crystal & space group & functional & result & lab value \\
\hline
FeO$_{7}$P$_{2}$Sr & No. 14 & r2SCAN+U & calculated least direct gap 3.49 eV & - \\
NiS$_{5}$Sb$_{2}$Zn & No. 6 & r2SCAN+rVV10 & calculated least direct gap 0.57 eV & - \\
2H-silver aluminate & - & HSE06 hybrid DFT & calculated least direct gap 4.09 eV; calculated band gap with spin-orbit coupling 2.84 eV & AgAlO2 (β, cristobalite type): band gap 2.83 eV \\
Ba$_{2}$NiO$_{6}$Th & No. 225 & HSE06 hybrid DFT & calculated least direct gap 2.82 eV & - \\